Calculated properties

KPF₆ (potassium hexafluorophosphate) [No. 148], (112̄0) surface, 7.3 Å film
functional: r2SCAN+D3(BJ)-ATM
ionization potential: 9.74 eV

GeS₂ (germanium(IV) sulfide) [No. 43], (010) surface, 20.7 Å film
functional: TPSS
ionization potential: 6.31 eV

yttrium silver selenide (YAgSe₂) [No. 113], (100) surface, 6.6 Å film
functional: TASK
ionization potential: 6.52 eV

H1 O1 Se1 Y1 (010) [No. 11], 11.8 Å film
functional: DFT-HSE06
ionization potential: 5.44 eV